Computed values

With DFT-PBEsol, we obtain for the (0001) magnesium metagermanate ilmenite surface (13.8-Å-thick slab) an ionization potential of 5.83 eV.
Calculations on a free-standing 2D crystal of Sb$_{4}$AsTe$_{4}$Br with DFT-PBEsol (remark: doubtful) yield an ionization potential of 5.26 eV.